## CdTe, cadmium-site osmium (Os(Cd)), spin-polarized, total moment 1 μB at charge state +1 and 2 μB at charge state 0
r²SCAN results
remark: the spin is unsure; this method missed its lab check
transition level above valence band (+1/0): 0.75 eV
transition level below conduction band (+1/0): 0.42 eV

## anatase TiO2 co-doped with 2 Mg and 4 Sb on Ti sites per 12 formula units, lowest-energy arrangement identified, zero stress, space group P-1, ideal anatase setting with a ≤ b, monodomain, clamped (constant-strain) response at 0 K
r2SCAN+rVV10 with PBEsol's Born charges and ε∞ results
remark: this method missed its lab check
mean static permittivity: 21.5
static permittivity along a: 17.9
static permittivity along b: 31.0
static permittivity along c: 15.5

## MgO(100) (clean surface), surface Mg atom (bonded to 5 O, and to O of the adsorbate; level with the adsorbate-free surface's top heavy atom; one of 2 alike) beside intact adsorbed CoCp(CO)2, at a coverage of 0.71/nm²
HSE06 ΔSCF on r2SCAN+rVV10 geometries results
remark: its lab check passed, but had no case like this
core-level Mg 2p3/2 binding-energy shift (relative to the substrate's own line): 0.69 eV

## N-for-O substitution at the (21-30) 180° domain wall of wurtzite-structure ZnO, IDB* structure, kink-kink separation 2.5 cells, kink-mediated wall motion using the existing kinks, defect charge state q = -1, areal density 1/(89 Å²) on the wall
r2SCAN+rVV10 results
remark: not checked against measurements; uncorrected for its images' field, which can attract the wall
barrier for the wall to step through the defect (easier direction): 0.407 eV
barrier for the wall to step through the defect (harder direction): 0.408 eV
highest overall climb for the wall to pass the defect (easier direction): 0.624 eV
highest overall climb for the wall to pass the defect (harder direction): 0.647 eV

## isolated slab with 6 metal-atom layers built from bulk P42/nmc HfO2 in the (001) orientation, (a, b, c) = (3.6, 3.6, 5.2) Å for indexing, 2:1 F-for-O exchange on both faces, 2 O replaced per face per 25 Å² cell
r2SCAN+rVV10 results
remark: not checked against measurements; the bare film is only metastable; it may have no barrier to the lower form; only metastable
energy change from the bare film (per O replaced by 2 F, taking up HF and giving off H2O, negative if favorable): -2.082 eV
change in ionisation energy from the bare film (from the bulk band edge, mean of both faces): 0.40 eV

## gaseous Mo(O2CH)2, name: bis(formato)molybdenum
binary-encounter-Bethe (BEB) theory on G0W0 levels//ωB97X-D3(BJ) results
remark: not checked against measurements
electron-impact ionization rate coefficient (Maxwellian electrons, kT = 2 eV): 4.6e-16 m³/s
electron-impact ionization rate coefficient (Maxwellian electrons, kT = 3 eV): 3.3e-15 m³/s
electron-impact ionization rate coefficient (Maxwellian electrons, kT = 5 eV): 2e-14 m³/s
electron-impact ionization rate coefficient (Maxwellian electrons, kT = 10 eV): 1e-13 m³/s

## rhombohedral TiBaO3, barium-site scandium (Sc(Ba))
DD-RSH-CAM results
remark: this method missed its lab check on levels
zero phonon line (hole capture at charge 0): 3.85 eV
relaxation energy (hole capture at charge 0): 1.15 eV
mean phonon energy (hole capture at charge 0): 74 meV
lower bound on the Huang Rhys factor (hole capture at charge 0): 15.5
classical barrier to nonradiative capture (hole capture at charge 0): 1.59 eV
emission peak if radiative (hole capture at charge 0): 2.71 eV

## decomposition of surface-bound SiH2Cl2 to surface-bound SiHCl2 and H on Si-terminated PtSi(011) (b < a < c) bearing an Pt precoverage of 17.7 per nm², slab cell with a surface area of 1.58 nm²
harmonic transition-state theory on rev-vdW-DF2 results
remark: this method missed its lab check on clean surfaces' barriers
log10 of the reaction probability per collision from the gas (300 °C): 0.0

## Al(N(CH3)2)3 adsorbed on Al/Sc-terminated Al3Sc(111) precovered with 2.0 acac per nm², 2.03 nm² cell, acac: acetylacetonate
r2SCAN+rVV10//rev-vdW-DF2 results
remark: a rough estimate, and no saddle; the path's top lies elsewhere
energy to press the molecule through the layer, relative to the gas: -0.08 eV

## amorphous Ga2O3, O atom (bonded to 3 Ga; 3.70 Å from the defect) at an O vacancy holding one H (charge -1; as H on metal; the missing O was bonded to 3 Ga; nearest metals Ga at 1.7 Å, Ga at 1.9 Å, Ga at 2.1 Å, Ga at 3.1 Å and Ga at 3.3 Å)
r²SCAN results
remark: not checked against measurements; a learned potential made the glass; metals trap two of the electrons; includes a lasting rearrangement of the glass; without the cell's charged background, about 0.2 eV higher per unit of positive charge; with the core hole its sign may differ
initial-state O 1s binding-energy shift (relative to its element's mean in the defect-free film): 0.53 eV
initial-state O 1s binding-energy shift (relative to the same atom without the defect): 0.20 eV

## theta-Al2O3, nitrogen-hydrogen pair (N(O)–H(i)), lowest-energy structure taken separately for each charge
r²SCAN results
remark: not checked against measurements
relaxation volume (charge 0): 3.8 Å³
slope of the formation energy with tensile biaxial strain in the (001) plane (charge 0): -81 meV/%
slope of the formation energy with tensile strain under uniaxial stress along [100] (charge 0): -39 meV/%

## bare θ-TaN(0001), ending in Ta, Cl atom (in ClMo; bonded to Mo, and to 3 Ta of the surface) of reacted MoO2Cl2 (split into ClMo (on Ta), 2 × O (on Ta) and Cl (on Ta)), coverage 1.12 per nm²
RPBE ΔSCF on r2SCAN+rVV10 geometries results
remark: its lab check passed, but had no case like this; the surface is metastable, as it has a lower form; other products may be lower
core-level Cl 2p3/2 binding energy (from the Fermi level, calibrated to one measured line): 200.59 eV

## InP, beryllium-oxygen pair (Be(In)–O(P)), lowest-energy structure taken separately for each charge
HSE06 results
lowest principal value of the elastic dipole (positive if it expands the crystal) (charge 0): -17.9 eV
middle principal value of the elastic dipole (positive if it expands the crystal) (charge 0): -17.9 eV
highest principal value of the elastic dipole (positive if it expands the crystal) (charge 0): -4.7 eV

## bare NiSi(010), in the setting Pnma, whose b is the shortest axis, surface Ni atom (bonded to 4 Si, and to 2 C of the adsorbate; 0.2 Å above the adsorbate-free surface's top heavy atom) beside reacted Pt(MeCp)Me3 (split into C2H6Pt (on Ni and Si), C6H7 (on Ni and Si) and CH3 (on Si)), coverage 0.89 per nm²
RPBE ΔSCF on r2SCAN+rVV10 geometries results
remark: its lab check passed, but had no case like this; the thin slab distorts; the surface is metastable, as it has a lower form; its calibration, in a metal, may not carry over; other products may be lower
core-level Ni 2p3/2 binding energy (from the Fermi level, calibrated to one measured line): 852.96 eV

## TiO2(110) (rutile, clean surface), N atom (in H3N2; bonded to 2 H and N, and to Ti of the surface) of the adsorbed product of the step N2H4 → NHNH2* + H* (N2H4 dissociates at a bond to H), at a coverage of 0.87/nm²
r2SCAN ΔSCF on r2SCAN+rVV10 geometries results
remark: the product may have lower forms
core-level N 1s binding energy (from the vacuum level of the adsorbate-free surface, calibrated to one measured line): 406.40 eV

## amorphous In-Ga oxide (In:Ga = 3:1), In atom (bonded to 4 O at 2.00 to 2.17 Å), defect-free, quenched sample 5
r2SCAN with semicore states results
remark: such values missed their lab check, which had only other elements; a learned potential made the glass
quadrupole coupling C_Q of ¹¹⁵In: -334 MHz

## Au (Fm-3m), S on Au's site
r²SCAN results
remark: the same calculation in PBEsol missed its lab check
isotropic principal value of the elastic dipole (positive if it expands the crystal): 2.9 eV

## a-Al2SiO5, reaction Al-O + HBr → Al-Br + H-O of one molecule with one Al-O bond, at one 1.92 Å bond selected for low transition-state and product energies, attacked Al coordinated by 5 O, leaving O by 3 Al, Al–O–Al angles of 124° and 127° to the breaking bond
r2SCAN+rVV10 results
remark: not checked against measurements; a learned potential made the glass; the search is unsure in glasses with a metal
energy of the molecule beside the bond before it reacts (relative to the free gas and the empty glass): -0.62 eV

## amorphous oxide with a metal composition of In:Ga:Zn = 2:1:2, Zn atom (bonded to 4 O; 3.67 Å from the defect) at an O vacancy with one H 2.2 Å away (charge -1; as H on metal; the missing O was bonded to 1 In and 3 Zn; the metals nearest to the vacant site are Zn at 1.5 Å, In at 1.9 Å, Zn at 2.4 Å, Zn at 2.5 Å and Zn at 3.7 Å)
r²SCAN results
remark: such values missed their lab check; a learned potential made the glass; metals trap two of the electrons, and in HSE06 such forms are almost never as stable as charge +1
quadrupole coupling C_Q of ⁶⁷Zn: -22.3 MHz
field-gradient asymmetry η: 0.72

## amorphous oxide with a metal composition of In:Ga:Zn = 1:3:2, Ga atom (bonded to 4 O; 3.42 Å from the defect) at interstitial H (charge -1; as H on metal; nearest metals In at 1.9 Å, Ga at 1.9 Å, Zn at 2.0 Å, Ga at 3.1 Å and Ga at 3.3 Å)
HSE06 on r2SCAN geometries results
remark: such values missed their lab check; a learned potential made the glass; usually not the lowest form at this charge
quadrupole coupling C_Q of ⁷¹Ga: -17.9 MHz

## reaction chd* → cyclo[CH2CHCHCHCHCH]* + H* on Ir(111) precovered with 3.1 acac per nm², 1.61 nm² cell, acac: acetylacetonate, chd: 1,3-cyclohexadiene
rev-vdW-DF2 results
remark: this method missed its lab check on clean surfaces' barriers; the layer has a lower arrangement that the search missed; the layer rearranges into a higher form than its reference, and a lower one may exist; the search may have missed a lower arrangement of the layer; it binds differently on the clean surface; the clean surface's cell may differ in width
energy of the transition state less that on the clean surface, both relative to the gas: 2.57 eV

## a-ZnSnO3, reaction Zn-O + NH3 → Zn-NH2 + H-O of one molecule with one Zn-O bond, one typical scissile bond of 2.1 Å, first coordination shell of the attacked Zn: 6 O, of the leaving O: 3 Zn, 1 Sn at 89°, 107° and 148° from the bond
r2SCAN on r2SCAN+rVV10 geometries results
remark: the same calculation in r2SCAN+rVV10 missed its lab check on reaction energies; a learned potential made the glass; other bonds change too; the search is unsure in glasses with a metal; the energy may include a settling of the glass
reaction energy (from the free gas and the empty glass, negative if favourable): 1.76 eV

## amorphous Ga-Zn oxide (Ga:Zn = 1:2), Zn atom (neighbours O at 1.91, 1.93, 2.11 and 2.48 Å; nearest metal Ga at 2.87 Å; 1.88 Å from the defect) at an O vacancy (charge +1; the missing O was bonded to 1 Ga and 2 Zn; nearest metals Ga at 1.6 Å, Zn at 1.9 Å, Zn at 2.1 Å, Ga at 2.9 Å and Zn at 3.4 Å)
r²SCAN results
remark: not checked against measurements; a learned potential made the glass; the isotropic part lacks core polarization; this form is never the stable one in HSE06
isotropic ⁶⁷Zn hyperfine coupling: 19.2 MHz
principal ⁶⁷Zn hyperfine value (smallest in size): 8.9 MHz
principal ⁶⁷Zn hyperfine value (middle in size): 16.2 MHz
principal ⁶⁷Zn hyperfine value (largest in size): 32.6 MHz

## nitrogen on oxygen's site in a stack of monoclinic HfO2(001) sandwiched between TiN(111) electrodes, 8.4 angstrom from the electrode's outer atomic plane at interface no. 1, inside monoclinic HfO2, bonding partners 3 Hf, 6.3×10¹³ per square centimetre
LAK results
remark: one site in one model; not checked against measurements
formation energy at the electrode's Fermi level (against N2 molecules and O2 molecules): 3.21 eV

## bond-breaking step Mo(CH2CHCH2)4* → Mo(CH2CHCH2)3(CH2CHCH)* + hydrogen adatom on molybdenum (110) with a preadsorbed CO density of 9.1 nm⁻², slab cell with a surface area of 1.75 nm²
RPBE//rev-vdW-DF2 results
remark: a lower path may have been missed
energy of the transition state relative to the gas-phase reactant: 2.70 eV

## Sn on B's site beside O on N's site in free-standing monolayer h-BN
HSE06 results
remark: such sites, shapes and spins missed their lab check
distance from the Sn atom to its nearest neighbour, N (charge 0): 2.07 Å
Bader charge of the Sn atom (charge 0): 1.26 e
distance from the O atom to its nearest neighbour, B (charge 0): 1.41 Å
Bader charge of the O atom (charge 0): -1.62 e
net spin moment (charge -1): 1 μB
distance from the Sn atom to its nearest neighbour, N (charge -1): 2.15 Å

## zinc-blende ZnS(110), with one H2S for each top Zn, a third of them split into SH and H, surface Zn atom (bonded to 3 S, and to S of the adsorbate; 2.1 Å below the adsorbate-free surface's top heavy atom) beside reacted EtSH (bonded to the surface, from which H2S came loose), coverage 0.82 per nm²
HSE06 ΔSCF on r2SCAN+rVV10 geometries results
remark: its lab check passed, but had no case like this; the surface is metastable, as it has a lower form; its calibration, in a metal, may not carry over; other products may be lower
core-level Zn 2p3/2 binding energy (from the vacuum level of the adsorbate-free surface, calibrated to one measured line): 1026.57 eV

## a-InZnO (In:Zn = 2:1), In atom (bonded to 5 O; 3.94 Å from the defect) at an O vacancy with one H 3.8 Å away (charge -1; as H on metal; the missing O was bonded to 3 In and 1 Zn; the metals nearest to the vacant site are Zn at 1.8 Å, In at 1.8 Å, In at 2.2 Å, Zn at 2.9 Å and In at 3.2 Å)
r²SCAN results
remark: not checked against measurements; a learned potential made the glass; it may ionize in a larger cell; metals trap two of the electrons, and in HSE06 such forms are almost never as stable as charge +1; without the cell's charged background, about 0.2 eV higher per unit of positive charge; with the core hole its sign may differ
initial-state In 1s binding-energy shift (relative to its element's mean in the defect-free film): 0.49 eV
initial-state In 1s binding-energy shift (relative to the same atom without the defect): 0.00 eV

## a-InGaO (In:Ga = 1:1), O atom (bonded to 3 In and 1 Ga; to 2 In and 1 Ga without the defect; 2.74 Å from the defect) at an O vacancy holding two H (charge 0; as two H on metals; the missing O was bonded to 3 Ga; nearest metals Ga at 1.6 Å, Ga at 2.1 Å, Ga at 2.4 Å, In at 3.3 Å and Ga at 3.4 Å)
r²SCAN results
remark: not checked against measurements; a learned potential made the glass; includes a lasting rearrangement of the glass; with the core hole its sign may differ
initial-state O 1s binding-energy shift (relative to its element's mean in the defect-free film): -0.01 eV
initial-state O 1s binding-energy shift (relative to the same atom without the defect): 0.35 eV

## wurtzite AlN (P63mc), interstitial Al, net spin 1 μB at charge +2 and 0 μB at charge +1
DD-r2SCAN results
remark: one charge is never the lowest (negative U)
mass-weighted displacement ΔQ between the charge states (+2/+1): 3.76 amu^½ Å
largest displacement of an atom between the charge states (+2/+1): 0.48 Å

## Ru(0001), with a quarter layer of O in hcp hollows (2×2), F atom (bonded to Ru of the surface; one of 3 alike) of reacted ClF3 (split into Cl (on Ru) and 3 × F (on Ru)), coverage 0.99 per nm²
RPBE ΔSCF on r2SCAN+rVV10 geometries results
remark: not checked against measurements; other products may be lower
core-level F 1s binding-energy shift (relative to F bonded to Cl in gaseous ClF3, a mean over 3 such atoms, after adding the adsorbate-free surface's work function): -5.89 eV

## HfSiO4 (I41/amd), Si on Hf's site, net spin 2 μB at charge +2 and 1 μB at charge +1
r²SCAN results
remark: the same atoms are lower as another defect; one charge would lose its carrier to a band; such energies were too low in their lab check
vertical emission energy if radiative (electron capture at charge +2): 5.81 eV
vertical photoionization energy (hole release from charge +2): 0.18 eV